Simulation summary

r2SCAN+rVV10 run on C8H15N5O8 (space group P-1, No. 2) finished: energy above hull (E_hull) = 106 meV per atom, E_coh per atom = 4.62 eV/atom, ρ = 1.73 g/cm3
r2SCAN run on Cu2MgTiSe4 (space group I-42m, No. 121) finished: ΔHf = -0.87 eV/atom
r2SCAN run on Ta3V2W4 (space group P-3m1) finished: V/N = 15.9 Å³ per atom
r2SCAN run on Y2UAs3 (space group I4/mmm, No. 139) finished: As 4p orbital occupancy per atom = 3.8, arsenic 4p band centre (filled states only, Fermi level at zero) = -2.71 eV
r2SCAN run on Ni4P3S5 (space group R3, No. 146) finished: nearest-neighbour S–S distance = 2.07 Å, nearest-neighbour bond length d(P–S) = 2.13 Å, nearest-neighbour bond length d(Ni–P) = 2.29 Å
r2SCAN run on Sc2Pt9Bi (space group P4/mmm, No. 123) finished: ħω_p = 2.57 eV, √⟨v_F²⟩ = 2.88 ×10⁵ m/s, ρλ = 23.4 ×10⁻¹⁶ Ω m², minimum unscreened plasma frequency = 2.23 eV, largest intraband plasma frequency = 2.73 eV, ρ × λ (best axis) = 21.7 ×10⁻¹⁶ Ω m²
r2SCAN run on TaVCo (space group Amm2) finished: ħω_p = 1.50 eV, √⟨v_F²⟩ = 1.19 ×10⁵ m/s, ρλ = 28.0 ×10⁻¹⁶ Ω m², minimum unscreened plasma frequency = 1.35 eV, largest intraband plasma frequency = 1.73 eV, ρ × λ (best axis) = 21.9 ×10⁻¹⁶ Ω m²
r2SCAN run on Ta2SnB (space group P63/mmc, No. 194) finished: ΔHf = -0.42 eV/atom
r2SCAN run on HfCuZn11 (space group C2/m, No. 12) finished: nearest-neighbour bond length d(Cu–Zn) = 2.48 Å, nearest-neighbour Zn–Zn distance = 2.51 Å, nearest-neighbour bond length d(Hf–Zn) = 3.00 Å
r2SCAN+rVV10 run on Ba2AuP2 (space group C2/m, No. 12) finished: L* = 67, CIELAB a* (+ red, − green) = 1, color parameter b* = -2, chroma (C*ab) = 3
r2SCAN+rVV10 run on YTeS (space group Immm, No. 71) finished: Y 4d PDOS at EF (states/eV/Y atom) = 0.043, Te 5s PDOS at EF (states/eV/Te atom) = 0.027, Te 5p PDOS at EF (states/eV/Te atom) = 0.29, S 3p PDOS at EF (states/eV/S atom) = 0.015
r2SCAN+rVV10 run on Rb3AsCl6 (space group P21/c) finished: electron effective mass along the b axis = 1.2 m0, effective mass of electrons along the crystallographic a axis = 2.0 m0, effective electron mass along c* = 6.4 m0
r2SCAN run on CaNi2Ga2 (space group P4/nmm, No. 129) finished: real part ε1 of the complex permittivity for 633 nm light = -10, optical dielectric constant (imaginary part, 633 nm) = 15
r2SCAN+rVV10 shifted to the HSE06 gap run on C6H18B10O2 (space group P-1, No. 2) finished: zero-frequency electronic refractive index = 1.70, high-frequency relative permittivity = 2.90, refractive index n (λ = 589 nm) = 1.72, optical anisotropy Δn in the long-wavelength limit = 0.043, refractive-index anisotropy at 589 nm = 0.045, Abbe number (νd) = 53
r2SCAN run on Sr3Pd2O6 (space group C2/c, No. 15) finished: mean Bader basin volume V_Bader of Sr = 16.2 Å³, mean Bader basin volume V_Bader of Pd = 13.9 Å³, mean Bader basin volume V_Bader of O = 13.1 Å³
r2SCAN+rVV10 run on BaZnSn2F8 (space group P-1, No. 2) finished: ⟨q_Bader⟩(Ba) = 1.75 e, ⟨q_Bader⟩(Zn) = 1.48 e, ⟨q_Bader⟩(Sn) = 1.61 e, ⟨q_Bader⟩(F) = -0.81 e